zero-dimensional perovskite Br6Cs4Pb in R-3c, #167, substitutional Au impurity at the Pb site (AuPb), 1/4 substitution by r2SCAN+rVV10 (remark: doubtful: it includes the strain energy of another functional's geometry) => energy of substitution 3.21 eV
IrGa4Al in I4/mcm, Li substituting for Ga, 1 in 16 by r2SCAN+D3(BJ)-ATM (remark: doubtful: it includes the strain energy of another functional's geometry) => energy of substitution -0.12 eV
BaCu2Al3 in P6/mmm, Pd substituting for Cu, 1 in 12 by AM05 (remark: doubtful: it includes the strain energy of another functional's geometry) => energy of substitution -1.16 eV
ZrAgIn2 in P4/mmm, Hf substituting for Zr, 1 in 8 by PET-OMAD-S (machine-learned potential) => energy of substitution 0.50 eV
Co2Hf3Zn3 in P31m, #157, substitutional Ni impurity at the Co site (NiCo), 1/6 substitution by hybrid DFT (HSE06) => energy of substitution -0.66 eV
D03 Fe3Ge, substitutional Pt impurity at the Ge site (PtGe), 1/8 substitution by DFT (PBEsol) => energy of substitution 0.91 eV
MgAl2O4 in I41/amd, Ag substituting for Al, 1 in 8 by N12 => energy of substitution 9.09 eV
Cr3Ni in Pm-3n, #223, substitutional Au impurity at the Ni site (AuNi), 1/8 substitution by hybrid DFT (HSE06) (remark: doubtful: the cells may differ in a second way, such as a distortion that only some of them made, so their differences needn't come from the stated change) => energy of substitution 0.63 eV
GeSi10Sn in Pmm2, #25, substitutional Al impurity at the Si site (AlSi) (site 7 of 10), 1/20 substitution by hybrid DFT (HSE06) (remark: doubtful: it includes the strain energy of another functional's geometry) => energy of substitution 0.90 eV
CrFe3Nb2 in P63/mmc, #194, substitutional Hf impurity at the Nb site (HfNb), 1/12 substitution by DFT (PBEsol) => energy of substitution -0.25 eV
AuMg3Pt12 in P4/mmm, #123, substitutional Zn impurity at the Mg site (ZnMg) (site 1 of 2), 1/6 substitution by r2SCAN+D3(BJ)+SOC (remark: doubtful: it includes the strain energy of another functional's geometry) => energy of substitution 1.07 eV
AgInMg2Te4 in I-42m, #121, substitutional Cd impurity at the In site (CdIn), 1/5 substitution by AM05 (remark: doubtful: it includes the strain energy of another functional's geometry) => energy of substitution 0.74 eV
AlFe6Ga in P4/mmm, #123, substitutional Pb impurity at the Al site (PbAl), 1/4 substitution by DFT (LDA) (remark: doubtful: it includes the strain energy of another functional's geometry) => energy of substitution 2.61 eV
La5InTe4 in I4/m, Se substituting for Te, 1 in 16 by hybrid DFT (HSE06) (remark: doubtful: it includes the strain energy of another functional's geometry) => energy of substitution -0.57 eV
Ga3RhSc2 in P63/mmc, #194, substitutional Cd impurity at the Ga site (CdGa), 1/18 substitution by DFT (PBEsol) => energy of substitution 1.03 eV
G-phase Al12Mn, substitutional In impurity at the Al site (InAl), 1/24 substitution by DFT (LDA) (remark: doubtful: it includes the strain energy of another functional's geometry) => energy of substitution 0.67 eV